DFT results

crystal  space group  case  method  remark  result
Mg₄Ag₃Ge (11-20) surface  R-3m  4.7 Å thick  HSE06 hybrid DFT  doubtful: it includes the strain energy of another functional's geometry  γ_surf 0.75 J/m²
Ga₄Al₂In₂Te₃SeS₄  Cm  -  PET-OMat-S+D3(BJ) (machine-learned potential)  -  heat of formation -0.52 eV per atom
Ti₂SnO₆ (10-10) surface  P-31m  13.0 Å thick  HSE06 hybrid DFT  -  γ_surf 1.75 J/m²
MgZr₅In₆  P-1  neutral V_Zr center (next to 8 In, 1 Mg and 3 Zr), 24-atom supercell, referenced to the pure elements  PET-OMAD-S (machine-learned potential)  -  formation energy E_f 1.32 eV
BaMoO3  P63/mmc  Sc substituting for Mo, 1 in 8  DFT (PBEsol)  -  substitution energy E_sub -3.89 eV
CoSn₂ (1 0 0) surface  I4/mcm  12.6 Å thick  PET-OMat-S (machine-learned potential)  -  γ_surf 0.71 J/m²
ZrMoWO₈  Cc  -  DFT (PBEsol)  -  heat of formation -2.49 eV per atom
Li₅HF₄  R-3m  neutral V_Li center (site 2 of 3), 40 atoms per supercell  DFT-LDA  -  calculated largest gap near E_F 4.806 eV; calculated HOMO-LUMO gap 0.000 eV
La₃Fe₂Sn₇  P2/m  Ba_La center (next to 4 Fe and 10 Sn), 1 out of 6  DFT (PBEsol)  -  lattice constant a 4.656 Å; lattice constant b 4.657 Å; cell parameter along the c axis 13.83 Å; average nearest-neighbor distance at the 14-coordinate dopant site 3.545 Å; volume change per atom 1.767 %
YScAgCu  P4mm  Li substituting for Cu, 1 in 8  HSE06 hybrid DFT  -  electronic density of states near the Fermi level (within about 0.4 eV) 0.597 states/eV per atom
YZrCo2  P4/mmm  (110) surface, 9.0 Å film  DFT (PBEsol)  -  ⟨d_NN⟩ 2.587 Å; film thickness t from the outermost nuclear positions 7.250 Å; shortest interatomic contact 2.473 Å
MgCu₂SiSe₄  I-42m  Ge_Si center, 1 out of 4  r2SCAN meta-GGA  -  calculated largest gap near E_F 0.880 eV; calculated HOMO-LUMO gap 0.880 eV